{"compound": "HoCoO3", "space_group": "Pnma", "method": "r2SCAN+U", "formation energy [eV per atom]": -2.64}
{"compound": "RuScY2", "space_group": "Pnma", "method": "r2SCAN", "resistivity times mean free path along worst axis [×10⁻¹⁶ Ω m²]": 43.3}